r2SCAN+rVV10 predicts that I41/amd WB(001) on Fm-3m Rh(100) has a work of separation of 5.22 J/m², a shortest distance across of 2.01 Å and a contact potential of -0.50 eV.
r2SCAN+rVV10 predicts that I41/amd ZrSiO4(110) on Im-3m Nb(110) (remark: this method missed its lab check) has a static permittivity of the film's bulk crystal along the normal of 12.5 and an electronic permittivity of the film's bulk crystal along the normal of 3.83.
r2SCAN+rVV10 gives F-43m YNiSb(100) on P21/c La2SiO5(010) a work of separation of 0.90 J/m², a shortest distance across of 1.91 Å and an interface dipole of 0.90 eV.
r2SCAN gives CoSi2 on Si(111), with segregated O an interface energy of -0.58 J/m².
r2SCAN+rVV10 with HSE06 band edges predicts that tetragonal La2O2Te (101) grown on tetragonal SnO2 (110) has a valence offset (film less substrate) of 3.49 eV and a conduction offset (film less substrate) of 3.26 eV.
r2SCAN+rVV10 predicts that a cubic CoAl (110)/rhombohedral Bi2Se3 (0001) stack has a shortest distance across of 2.31 Å and an interface dipole of -0.06 eV.
r2SCAN+rVV10 predicts that a monoclinic HfO2 (11-1)/tetragonal WSi2 (001) stack (remark: this method missed its lab check) has a static permittivity of the film along the normal of 16.8.
r2SCAN+rVV10 gives P63/mmc Be(10-10) on Pca21 ZrO2(100) a shortest distance across of 1.61 Å and an interface dipole of 0.44 eV.
r2SCAN+rVV10 predicts that an orthorhombic TiSi (110)/cuprite Cu2O (110) stack has a shortest distance across of 1.79 Å and an interface dipole of -0.35 eV.
r2SCAN gives crystalline W3Mo in contact with ZrO2, with 4.5 O/nm² at the interface (remark: a learned potential made the glass; this method failed its lab check) an effective work function of 4.087 eV.
r2SCAN with HSE06 band edges gives NbGe2 on top of AlP (001) (remark: this method failed a lab check: a barrier's change between two contacts on one III–V crystal; this method failed a lab check: a barrier's change between two nitrides or other such compounds on Si or Ge) an electron barrier of 0.55 eV and a hole barrier of 1.71 eV.
r2SCAN+rVV10 with HSE06 band edges gives scheelite-type ZrGeO4 (001) grown on ferroelectric orthorhombic ZrO2 (100) a valence offset (film less substrate) of -0.38 eV and a conduction offset (film less substrate) of -0.06 eV.